DFT results

At the r2SCAN meta-GGA level, BiAg7Se6 (R3) shows a first-neighbor distance r(Ag–Se) of 2.64 Å and a first-neighbor distance r(Bi–Se) of 2.88 Å. At the r2SCAN+rVV10 level, NaPbYCl6 (P-31c) shows a first-neighbor distance r(Y–Cl) of 2.64 Å, a first-neighbor distance r(Na–Cl) of 2.75 Å and a first-neighbor distance r(Pb–Cl) of 2.89 Å. At the r2SCAN meta-GGA level, Al2AuPt2 (P4/mbm) shows a first-neighbor distance r(Pt–Al) of 2.55 Å and a dNN(Au–Au) of 2.82 Å. According to r2SCAN+rVV10, KRbCsI3 (P2_1/m) has a first-neighbor distance r(K–I) of 3.42 Å, a first-neighbor distance r(Rb–I) of 3.63 Å and a first-neighbor distance r(Cs–I) of 3.87 Å. According to r2SCAN meta-GGA, Al2MnNb6 (P-62m) has a first-neighbor distance r(Nb–Mn) of 2.49 Å and a first-neighbor distance r(Nb–Al) of 2.76 Å. At the r2SCAN meta-GGA level, Zn3Cu2 (P-3m1) shows a first-neighbor distance r(Cu–Zn) of 2.44 Å. According to r2SCAN+rVV10, Rb2SiSe2S (C2/m) has a first-neighbor distance r(Si–S) of 2.20 Å, a first-neighbor distance r(Si–Se) of 2.22 Å and a first-neighbor distance r(Rb–Se) of 3.35 Å. At the r2SCAN meta-GGA level, FeW2 (I4/mcm) shows a dNN(Fe–Fe) of 2.42 Å and a first-neighbor distance r(W–Fe) of 2.52 Å.